Calculated properties

Task: estimate the HSE06 (partly with r2SCAN force constants) + T-matrix and Boltzmann transport result for a Sn dopant on a C site (Sn_C) in 4H-SiC (4H polytype, hexagonal (h) C site, neutral, 1e20 defects/cm³, averaged over directions) (remark: the same calculation in r2SCAN missed its lab check; from a small supercell, whose images affect the defect strongly).
Answer: lattice contribution to the thermal conductivity at 200 K 216 W m⁻¹ K⁻¹, lattice contribution to the thermal conductivity at 400 K 118 W m⁻¹ K⁻¹ and lattice contribution to the thermal conductivity at 600 K 85.3 W m⁻¹ K⁻¹

Q: What does optB88-vdW//rev-vdW-DF2 give for the surface step NiCl* + H* → Ni* + HCl* on the Ni(111) surface (remark: the same calculation in rev-vdW-DF2 missed its lab check; probably too high; only an estimate, as no saddle converged; the top lies below the separated reactants or products)?
A: The activation barrier with respect to the separately adsorbed reactants is 1.62 eV.

Q: What does r2SCAN+rVV10 give for acetic acid adsorbed on AlN(0001), with NH2 on three in four of the top Al atoms and NH3 on the rest (coverage 1.00 per nm², intact) (remark: the slab has an unscreened polarization field; at best metastable, as a reacted form is lower in r2SCAN+rVV10)?
A: The shortest hydrogen bond donated by the adsorbate's O-H group, H···N distance is 1.69 angstrom, the maximum change in O–H bond length upon adsorption is 0.057 angstrom, the maximum change in C–O bond length upon adsorption is -0.030 angstrom and the maximum change in C–H bond length upon adsorption is 0.005 angstrom.

Q: What does r2SCAN+rVV10 give for monoclinic ZrO₂ (P21/c) alloyed with Sn at 18.8% of the metal sites (stress-free, one quasi-random Zr26Sn6O64 cell)?
A: The average Bader charge of Sn is 2.60 e, the average Bader charge of Zr is 2.69 e and the average Bader charge of O is -1.34 e.

Q: What does r2SCAN+rVV10 give for one Ti atom on free-standing monolayer 1T-PtSe2 with one Se vacancy in the upper face (where it lands from above)?
A: The Bader charge on the Ti atom is 1.52 e, the Hirshfeld magnetic moment of Ti is 0.00 Bohr magnetons, the net magnetic moment (spin) is 0 Bohr magnetons and the shortest Ti-Pt distance is 2.41 angstrom.

Q: What does r2SCAN meta-GGA give for F-43m InP containing 7.3×10²⁰ cm⁻³ of Se_P defects (3.7% of P sites) (periodic array of neutral dopants, at the undoped r2SCAN+rVV10 lattice, no spin-orbit coupling) (remark: the same calculation in HSE06 missed its lab check; the sampled k-points may miss some valleys)?
A: The m*e,opt is 0.282 m₀ and the bare plasma energy is 1.89 eV.

Q: What does r2SCAN meta-GGA give for an O atom (bonded to 2 In and 2 Zn; 3.82 Å from the defect) at interstitial H (charge +1; as a hydroxyl; nearest metals Zn at 2.4 Å, Zn at 2.5 Å, Zn at 2.6 Å, In at 2.7 Å and Zn at 2.9 Å) in glassy InGaZnO₄ (remark: such values missed their lab check; a learned potential made the glass; includes a lasting rearrangement of the glass)?
A: The ¹⁷O quadrupolar coupling constant C_Q is 2.00 MHz and the asymmetry parameter of the nuclear quadrupole interaction is 0.68.

Task: estimate the r2SCAN+rVV10 result for a free-standing (001) slab of monoclinic (P21/c) ZrO₂ with 6 cation layers (at +1.5% biaxial strain, bare) (remark: this method missed its lab check).
Answer: Δd_1,2/d_bulk (cation layers counted from the surface, average of both surfaces) 2.1 %, Δd_2,3/d_bulk (cation layers counted from the surface, average of both surfaces) 1.5 % and Δd_3,4/d_bulk (cation layers counted from the surface, average of both surfaces) 1.3 %

Task: estimate the r2SCAN meta-GGA result for interstitial H in amorphous Ga-Zn oxide (Ga:Zn = 5:1) (174-atom sample no. 4, Fermi level at the conduction band minimum, against ½H2) (remark: a learned potential made the glass; not checked against measurements; includes a lasting rearrangement of the glass).
Answer: minimum formation energy across sites in the -1 charge state (O–H configuration with two electrons trapped nearby) 0.35 eV

Q: What does DFT (PBEsol) give for CaZn₂Al₂ (I4/mmm) (remark: not checked against measurements)?
A: The total EPC strength λ is 0.307, the electron–phonon transport coupling parameter λtr for current along a is 0.287, the c-axis transport electron–phonon coupling constant is 0.318 and the ωln (log-averaged phonon frequency) is 18.6 meV.

Q: What does BEEF-vdW on rev-vdW-DF2 geometries give for an ordered monolayer of the thiol C12H10S (R-SH → RS* + H*, R = biphenyl-4-yl, H* on a surface anion) on adsorbate-free Cu₂O(111) (3.23 molecules per nm², 1 per cell) (remark: this kind of calculation missed its lab check; such changes were mostly too negative; a non-stoichiometric surface may be more stable; includes a rearrangement of the surface)?
A: The vacuum level shift ΔE_vac on coating, excluding band bending is -1.13 eV.

Task: estimate the HSE06 (partly with r2SCAN force constants) + T-matrix and Boltzmann transport result for a Zr dopant on a Hf site (Zr_Hf) in monoclinic HfO₂ (neutral, 1e20 defects/cm³, axes a < b < c) (remark: the same calculation in r2SCAN missed its lab check; the host's anharmonic force constants fit less well than usual).
Answer: κph (∥ a, 300 K) 13.0 W m⁻¹ K⁻¹, κL along b at 300 K 13.8 W m⁻¹ K⁻¹ and lattice contribution to the thermal conductivity normal to both the a and b axes at 300 K 11.1 W m⁻¹ K⁻¹